First-principles data

Compound & Space group & System & Functional & Remark & Result \\
\hline
hexagonal La2O3 & P-3m1 & interstitial Ti & DD-RSH-CAM & a lower state may be missing; less sure for a partly filled d or f shell; r2SCAN misplaces the host's 4f levels; a charge may not be stable; the host's gap may be too wide; this method missed its lab check & donor level (0/+) above E$_v$ 5.57 eV; donor ionization energy (0/+) 0.71 eV; acceptor ionization energy (−/0) 5.64 eV; acceptor level (−/0) below E$_c$ 0.65 eV; double acceptor level (2−/−) above E$_v$ 5.80 eV; double acceptor level (2−/−) below E$_c$ 0.48 eV \\
PZT 50/50 (Pb$_2$ZrTiO$_6$) & R3m & substitutional Mo impurity at the Zr site (MoZr) & HSE06 hybrid DFT & less sure for a partly filled d or f shell; a charge may not be stable; the host's gap is unsure & donor level (0/+) above E$_v$ 2.53 eV; donor ionization energy (0/+) 1.39 eV; acceptor ionization energy (−/0) 2.58 eV; acceptor level (−/0) below E$_c$ 1.35 eV \\
W on Pt's site in free-standing monolayer 1T-PtSe2 & - & - & r²SCAN+rVV10 & such values missed their lab check & donor level (0/+) above E$_v$ 0.58 eV; donor ionization energy (0/+) 0.99 eV; (+1/0) charge transition level relative to the vacuum level -5.37 eV; acceptor ionization energy (−/0) 1.40 eV; acceptor level (−/0) below E$_c$ 0.17 eV; (0/-1) charge transition level relative to the vacuum level -4.55 eV \\
substitutional Mg on the W site in freestanding 2H-WSe$_2$ monolayer & - & - & r²SCAN+rVV10 & such values missed their lab check & double acceptor level (2−/−) above E$_v$ 1.86 eV; double acceptor level (2−/−) below E$_c$ -0.15 eV; (-1/-2) charge transition level relative to the vacuum level -3.49 eV \\